{"formula": "La2RhPtP2", "sg": "P-6m2", "xc": "r2SCAN", "g(EF) [per eV per atom]": 0.26}
{"formula": "C₆H₆BrCuNO₄", "sg": "P2₁/c", "xc": "r2SCAN+rVV10", "total magnetic moment per atom [μB/atom]": 0.1}
{"formula": "K₂Co(CO₃)₂·4H₂O", "sg": "P2₁/c", "xc": "r2SCAN+U+rVV10", "stiffness coefficient c44 [GPa]": 16.5, "stiffness coefficient c55 [GPa]": 11.6, "stiffness coefficient c66 [GPa]": 10.3, "stiffness coefficient c15 [GPa]": 8.2, "stiffness coefficient c25 [GPa]": 6.2, "stiffness coefficient c35 [GPa]": -0.5}
{"formula": "InP₃Sr₃", "sg": "Pnma", "xc": "r2SCAN+rVV10 shifted to the HSE06 gap", "calculated onset energy in excess of the band gap Eg [eV]": 0.28, "direct absorption edge (α = 10 μm⁻¹) [eV]": 2.64, "direct contribution to the absorption coefficient at 589 nm [per μm]": 3.6, "η_max of an ideal 0.5 μm thick solar cell (direct transitions only) [%]": 23.2}